DFT results

Compound  Space group  Functional  m<sub>h</sub>* (harmonic average over directions) [m_0]
AgBiW<sub>2</sub>O<sub>8</sub>  P-1  rVV10  1.816